orthorhombic Li₃Sc₃Pd₂PtSi₃ (No. 44)
functional: PBEsol
electron effective mass: 1.08 electron masses